DFT results

With EAM (force field), we obtain for Co₆NiPd [Pm] (Pm order with 67% unlike pairs) a bulk modulus of 180 GPa. With MACE-MPA-0 (machine-learned potential), we obtain for Dy₆Al₂O [Fm-3m] a lowest zone-center optical phonon frequency (negative if imaginary) of 27.99 cm-1.